{"formula": "wurtzite-stannite Cu2MgSnS4", "xc": "r2SCAN", "volume [Å3/atom]": 20.6}
{"formula": "Li3LaAs2", "sg": "No. 164", "xc": "r2SCAN", "volumetric heat capacity at 298 K in the harmonic approximation (r2SCAN) [MJ/(m³·K)]": 1.92}
{"formula": "double perovskite Ba2YBiO6", "sg": "Fm-3m", "xc": "r2SCAN", "density ρ [g/cm^3]": 6.97, "decomposition energy (negative if stable) [meV per atom]": 7, "cohesive energy [eV atom⁻¹]": 5.42}
{"formula": "KLuSe2", "sg": "No. 166", "xc": "G0W0 from r²SCAN (with r²SCAN's spin-orbit coupling added)", "calculated smallest direct gap from G0W0 with spin-orbit coupling [eV]": 4.47, "calculated energy of the minimum direct gap above E_g in G₀W₀ with SO coupling [eV]": 1.07}
{"formula": "Ca2SbBr", "sg": "No. 166", "xc": "r²SCAN+rVV10", "volume [Å3/atom]": 31.4}
{"formula": "AsTe", "sg": "Fm-3m", "xc": "PBEsol, fully quasi-harmonic", "average linear CTE at 300 K from full quasi-harmonic PBEsol calculations [ppm/°C]": 23.7}
{"formula": "Cs2InAlF6", "sg": "No. 225", "case": "gap: HSE06, wavelength: 193, thickness: 500", "xc": "an independent-particle absorption spectrum (r²SCAN, shifted to HSE06's gap)", "calculated energy of the absorption threshold above the fundamental gap [eV]": 0.24, "polarization-dependent absorption edge shift [eV]": 0.00, "absorption coefficient at 193 nm [per μm]": 119.85, "maximum theoretical power conversion efficiency (PCE) of a solar absorber layer 500 nm thick [%]": 0.0, "index of refraction at 193 nm": 0.060, "refractive-index anisotropy at 193 nm": 0.000}
{"formula": "Sr2SbBr", "sg": "R-3m", "xc": "r²SCAN+rVV10", "density ρ [g/cm^3]": 4.33, "decomposition energy (negative if stable) [meV per atom]": 45, "cohesive energy [eV atom⁻¹]": 3.74}
{"formula": "HfNBr", "sg": "No. 59", "xc": "HSE06", "calculated bandgap energy [eV]": 3.23}
{"formula": "Cs2LiLuCl6", "sg": "Fm-3m", "xc": "HSE06", "calculated minimum direct band gap [eV]": 6.72}
{"formula": "BaAgP", "sg": "No. 194", "xc": "r2SCAN", "calculated bandgap energy [eV]": 0.41}
{"formula": "BiScO3", "sg": "No. 161", "xc": "r2SCAN", "magnetization M [μB per atom]": 0.00}